Computed values

Within DFT (r2SCAN), Pt substituting for Ta (site 2 of 2) in TaIr (Pmma) (1 in 12) is found to have a density of states within about 0.4 eV of the Fermi level of 0.656 states/eV per atom.

Within hybrid DFT (HSE06), a neutral Cu vacancy defect (next to 2 Cu and 10 Pt) in Pt$_2$Cu (No. 2) (simulation box of 36 atoms) is found to have a density of states within about 0.4 eV of the Fermi level of 0.572 states/eV per atom.

Within DFT (PBEsol), Hf$_6$Fe$_5$Rh (No. 12) is found to have a density of states within about 0.4 eV of the Fermi level of 0.656 states/eV per atom, a spin polarisation near the Fermi level of 22.33 % and a largest spin moment on one atom of 0.335 μB.

Within HISS, YbPt$_2$B (No. 180) is found to have a density of states within about 0.4 eV of the Fermi level of 0.403 states/eV per atom.

Within revTPSS, NiAs-type aluminum arsenide (No. 194) is found to have a density of states within about 0.4 eV of the Fermi level of 0.209 states/eV per atom.

TaRh$_7$ (No. 225) was studied in DFT (r2SCAN), where its density of states within about 0.4 eV of the Fermi level equals 1.001 states/eV per atom.

Within HSE06+D3(BJ), Zr5P2S4 (R-3m) is found to have a density of states within about 0.4 eV of the Fermi level of 0.276 states/eV per atom.

Within DFT-LDA, a neutral Al vacancy defect (site 3 of 4) in NbMoCoAl$_9$ (No. 149) (simulation box of 36 atoms) is found to have a density of states within about 0.4 eV of the Fermi level of 0.639 states/eV per atom, a net spin moment of the cell of 0.000 μB and a largest spin moment on one atom of 0.000 μB.